Computed values

| compound | space group | system | method | remark | result | expt. |
|---|---|---|---|---|---|---|
| orthorhombic ordered Si0.5Sn0.5 | Imm2 | neutral Sn vacancy (site 3 of 3), simulation box of 30 atoms | r2SCAN+SOC | - | calculated gap between filled and empty levels 0.000 eV | - |
| orthorhombic PbSnTe2 | Pmma | Pb-site In, 25% In doping | rSCAN | - | density of states within about 0.4 eV of the Fermi level 0.185 states/eV per atom | - |
| rhombohedral ordered GaTe0.5Se0.5 | R3m | - | PBE+D3(BJ) | - | lattice constant a 3.938 Å; lattice constant c 24.18 Å; density 5.306 g/cm³; mean distance to the nearest neighbour 2.517 Å; mean spacing of the layers 8.061 Å | - |
| BaSrHfZrO6 | I-4 | (100) surface, 5.9 Å film | GGA-PBEsol | - | electron affinity 1.4 eV | - |
| (11-20)-oriented trigonal ordered ZnS0.5Se0.5 surface | P3m1 | thickness t = 7.9 Å | GGA-PBE | - | calculated smallest direct gap 2.245 eV | - |
| rhombohedral LiNO3 | R-3c | neutral N on the Li site, simulation box of 40 atoms | GGA-PBEsol | - | mean outward shift of the defect site's first shell of neighbours 0.121 Å; largest shift of a host atom 0.172 Å | - |
| tetragonal WMoC | I-4m2 | - | GGA-PBE | - | density of states within about 0.2 eV of the Fermi level 0.424 states/eV per atom; shear modulus (Hill average) 178.7 GPa; Young's modulus (Hill average) 446.2 GPa; elastic constant C11 657.5 GPa; elastic constant C12 108.4 GPa; elastic constant C13 164.5 GPa | - |
| (100)-oriented orthorhombic Cr3B4 surface | Immm | thickness t = 4.3 Å | GGA-PBEsol | doubtful | work function 4.9 eV | Cr3B4 (Immm): work function = 3.14 eV (298 K) |
| triclinic ordered KLi4Ta0.5Nb0.5O5 | P1 | - | MACE-MPA-0 (machine-learned potential) | - | formation energy -2.4 eV per atom | - |
| Al6P4SbAs | Cm | - | r²SCAN | doubtful: it includes the strain energy of another functional's geometry | formation energy -0.6 eV per atom | - |
| orthorhombic Si2CGe | Pmn21 | Si-site Al (3-fold site), 25% Al doping | GGA-PBEsol | doubtful | density of states within about 0.4 eV of the Fermi level 0.086 states/eV per atom | - |
| (100)-oriented orthorhombic InAl2As2Sb surface | Imm2 | thickness t = 4.2 Å | LDA | doubtful: it includes the strain energy of another functional's geometry | surface energy 0.6 J/m² | - |